compound; symmetry; case; experiment; method; result
rocksalt ThAs; -; -; -; r2SCAN+rVV10; "density 9.46 g/cm³; cohesive energy 6.28 eV/atom; states at Fermi level 0.638 per eV per atom"
CuV2O6; P-1; -; -; r2SCAN+U; "density 3.96 g/cm³; energy above competing phases -3 meV/atom"
K2Mn2Si3O9; Pc; -; -; r2SCAN; "density 3.08 g/cm³; energy above competing phases -12 meV/atom; cohesive energy 5.61 eV/atom"
CuIn3P2S2; P-4m2; -; -; r2SCAN; "density 4.73 g/cm³; energy above competing phases 15 meV/atom; cohesive energy 3.47 eV/atom"
Rh3In2Sn2; R-3m; -; -; r2SCAN; "density 9.99 g/cm³; energy above competing phases 13 meV/atom; cohesive energy 4.42 eV/atom; states at Fermi level 0.25 per eV per atom"
In4SnO7; Pmn2_1; -; -; r2SCAN; "density 6.03 g/cm³; energy above competing phases 191 meV/atom; cohesive energy 4.31 eV/atom"
Ta3V2B6; Cmmm; -; -; r2SCAN; "density 10.84 g/cm³; energy above competing phases 13 meV/atom; cohesive energy 7.22 eV/atom; states at Fermi level 0.29 per eV per atom"
L12 Ni3Ge; -; -; -; r2SCAN; "density 9.37 g/cm³; energy above competing phases -37 meV/atom; cohesive energy 4.70 eV/atom; states at Fermi level 0.53 per eV per atom"
CaLaNi; Pnma; -; -; r2SCAN; "density 4.44 g/cm³; cohesive energy 3.70 eV/atom"
TaNi2Te2; Pnma; -; -; r2SCAN+rVV10; "density 9.30 g/cm³; energy above competing phases 3 meV/atom; cohesive energy 5.02 eV/atom; states at Fermi level 0.46 per eV per atom"
Ba2SeO5; Fmm2; -; -; r2SCAN; "density 5.14 g/cm³; energy above competing phases 27 meV/atom; cohesive energy 4.67 eV/atom"
Zn2VO4; Imma; -; Zn2VO4 (Fd-3m): density = 5200 kg/m³; r2SCAN; "density 5.53 g/cm³; energy above competing phases 25 meV/atom; cohesive energy 4.75 eV/atom"
Na2Ni3O5; P-1; -; -; r2SCAN+U; "density 5.20 g/cm³; energy above competing phases 109 meV/atom"
Mg2Cd3TeS4; P2_1; -; -; r2SCAN; "density 4.10 g/cm³; energy above competing phases 44 meV/atom; cohesive energy 3.14 eV/atom"
Co21Ge2B6; Fm-3m; -; -; r2SCAN; "density 8.59 g/cm³; energy above competing phases 27 meV/atom; cohesive energy 5.08 eV/atom; states at Fermi level 0.78 per eV per atom"
Cr4Al; I4/m; -; -; r2SCAN; "density 5.91 g/cm³; energy above competing phases -21 meV/atom; cohesive energy 3.62 eV/atom"
NaCu3F7; C2/c; -; -; r2SCAN+U; "density 4.42 g/cm³; energy above competing phases 5 meV/atom"
high-pressure Ama2 LiBH4; -; -; LiBH4 (Pnma): density = 0.666 g/cm³; r2SCAN; "density 0.72 g/cm³; energy above competing phases 20 meV/atom; cohesive energy 3.20 eV/atom"
Zr4ZnO2; Cmcm; -; -; r2SCAN; "density 7.10 g/cm³; energy above competing phases 83 meV/atom; cohesive energy 5.97 eV/atom; states at Fermi level 0.40 per eV per atom"
GaV2O4; I4_1/amd; -; -; r2SCAN+U; "density 5.32 g/cm³; energy above competing phases -44 meV/atom; states at Fermi level 0.13 per eV per atom"
Ba2Ni3N2; Aea2; -; -; r2SCAN; "density 5.90 g/cm³; energy above competing phases 18 meV/atom; cohesive energy 4.44 eV/atom; states at Fermi level 0.37 per eV per atom"
Gd2Rh2Hg; P4/mbm; -; -; r2SCAN+rVV10; "density 11.49 g/cm³; energy above competing phases 6 meV/atom; cohesive energy 4.88 eV/atom; states at Fermi level 0.60 per eV per atom"
Cd4MnTe5; I-4; -; -; r2SCAN+rVV10; "density 5.60 g/cm³; energy above competing phases 7 meV/atom; cohesive energy 2.65 eV/atom"
LiDy6S8; C2/m; -; -; r2SCAN; "density 6.23 g/cm³; energy above competing phases 6 meV/atom; states at Fermi level 0.27 per eV per atom"
CaSc2H7; I4/mmm; -; -; r2SCAN; "density 2.51 g/cm³; energy above competing phases 10 meV/atom; cohesive energy 3.31 eV/atom; states at Fermi level 0.13 per eV per atom"
FeCoPd6; P4/mmm; -; -; r2SCAN; "density 10.91 g/cm³; energy above competing phases 36 meV/atom; cohesive energy 4.32 eV/atom; states at Fermi level 0.67 per eV per atom"
sigma-Ta2Al; -; -; density = 12.774 g/cm³ (X-ray); r2SCAN; "density 12.69 g/cm³; energy above competing phases -40 meV/atom; cohesive energy 6.80 eV/atom; states at Fermi level 0.52 per eV per atom"
V2OsC; P6_3/mmc; -; -; r2SCAN; "density 11.12 g/cm³; energy above competing phases 25 meV/atom; cohesive energy 6.74 eV/atom; states at Fermi level 0.55 per eV per atom"
ScI2Br; C2/m; -; -; r2SCAN+rVV10; "density 4.34 g/cm³; energy above competing phases 11 meV/atom; cohesive energy 3.75 eV/atom"
Ti3MoGa2; P1; no spin; -; r2SCAN; "density 6.59 g/cm³; cohesive energy 4.44 eV/atom; states at Fermi level 0.91 per eV per atom"
Li2Ni(CO3)2; P2_1/c; -; -; r2SCAN; "density 2.95 g/cm³; energy above competing phases 51 meV/atom; cohesive energy 5.34 eV/atom"
Zr2Zn2Al; P4/mbm; -; -; r2SCAN; "density 6.24 g/cm³; energy above competing phases 41 meV/atom; cohesive energy 3.99 eV/atom; states at Fermi level 0.56 per eV per atom"